* the transition state of the gas-phase reaction Ru(cyclo[CHCHCHCHN])(EtCp) + Si(CH3)(OSiH3)3 → Ru(cyclo[CHCHCHCHN])(CH3) + Si(OSiH3)3(cyclo[C(CH2CH3)CHCHCHCH]), singlet path, step 2 of 2; second reactant: a molecular model of a methyl; surface modeled: a low-k organosilicate: ωB97X-D3(BJ) Ru-C distance (bond that the reaction breaks) 2.01 Å, Ru-C Mayer bond order (bond that the reaction breaks) 1.62, Si-C distance (bond that the reaction breaks) 3.37 Å, Si-C Mayer bond order (bond that the reaction breaks) 0.04, Ru-C distance (bond that the reaction forms) 2.09 Å, Ru-C Mayer bond order (bond that the reaction forms) 0.98
* gas-phase ligand exchange Ru(CH3)Cp(CO)2 + Al(CH3)3 → Ru(CH3)2(CO)2 + Al(CH3)2Cp: ωB97X-D3(BJ) Ru-C distance (new bond in the first product) 2.04 Å, Ru-C Mayer bond order (new bond in the first product) 1.09, Hirshfeld charge on the Ru in the first product 0.42 e, Al-C distance (new bond in the second product) 2.26 Å, Al-C Mayer bond order (new bond in the second product) 1.88, Hirshfeld charge on the Al in the second product 0.50 e
* intermediate of the gas-phase reaction Ru(C2H5)Cp(CO)2 + Si(OH)3(Si(OH)3) → Ru(Si(OH)3)(C2H5)(CO)2 + Si(OH)3(cyclo[CHCHCHCHCH]), singlet, whose only reacting bonds are the old Ru-C and the new Ru-Si; second reactant: a molecular model of an oxygen vacancy, which is an Si-Si bond; surface modeled: silica: ωB97X-D3(BJ) Ru-C distance (bond that the reaction breaks) 2.18 Å, Ru-C Mayer bond order (bond that the reaction breaks) 0.89, Si-Si distance (bond that the reaction breaks) 3.11 Å, Si-Si Mayer bond order (bond that the reaction breaks) 0.04, Ru-Si distance (bond that the reaction forms) 2.45 Å, Ru-Si Mayer bond order (bond that the reaction forms) 0.68